Simulation summary

| Formula | System | Functional | Remark | Result |
|---|---|---|---|---|
| a-SiCN:H with 39 at.% H (modeled as Si36N22C28H54) | reaction Si-H + HBr → Si-Br + H2 of one molecule with one Si-H bond, one 1.49 Å bond chosen for a low-energy final state, first coordination shell 1 H + 3 N around the attacked Si and 1 Si around the leaving H | PBE0-D3(BJ) on r2SCAN+rVV10 geometries | the glass is a bond-switching model | calculated gap of the cell at Γ (before the molecule comes) 5.67 eV; calculated gap of the cell at Γ (with the molecule beside it, before it reacts) 5.72 eV; calculated gap of the cell at Γ (at the transition state) 4.45 eV; calculated gap of the cell at Γ (in the product) 5.70 eV |
| a-SiN:H with 20 at.% H (Si44N62H26 model) | reaction Si-N + H2O → Si-OH + H-N of one molecule with one Si-N bond, for one representative 1.71 Å Si–N bond, attacked Si coordinated by 4 N, leaving N by 3 Si, at 111° and 131° to the breaking bond | r2SCAN+rVV10 | the glass is a bond-switching model; the attacked bond doesn't fully break | calculated gap of the cell at Γ (at the transition state) 4.15 eV; calculated gap of the cell at Γ (in the product) 4.12 eV |